Computed values

PET-OMAD-S (machine-learned potential) run on N₃Sc₂Y (P2₁/m) finished: formation energy = -1.98 eV/atom
PBEsol run on CuGaMgSe₃ (Cm) finished: formation energy = -0.68 eV/atom
HSE06 run on CuSn2 (Pnnm) (remark: doubtful: it includes the strain energy of another functional's geometry) finished: formation energy = 0.13 eV/atom
r2SCAN run on Hf₂N₃Sc (Immm) (remark: doubtful: two programs disagree under PBEsol) finished: formation energy = -2.05 eV/atom